DFT results

r²SCAN gives Ba<sub>2</sub>LuO<sub>3</sub>F in P4/nmm, No. 129 (remark: without LO-TO splitting) a highest zone-center phonon of 572 cm-1.

PET-OMat-S (machine-learned potential) predicts that aluminium phosphate in P2<sub>1</sub>, No. 4 (-2.4% (001) biaxial strain) (remark: without LO-TO splitting) has a highest zone-center phonon of 1229 cm-1.